First-principles data

At the DFT-PBEsol level, the band of the symmetric C-H stretch of CH2 bonded to C and Mo (one mode per cell) at the reacting site after the step O-MoCl4* + AlEt3 → O-MoEtCl3* + AlEt2Cl (earlier: MoCl5 binds at O-H and loses Cl as HCl) on (101) surface of α-cristobalite SiO₂ with 4.9 Q³ silanols/nm² (supercell cross-section 1.6 nm²) (remark: another conformer than in r2SCAN+rVV10; the product may have lower forms) shows a mean length of the bonds involved in the stretch of 1.105 Å.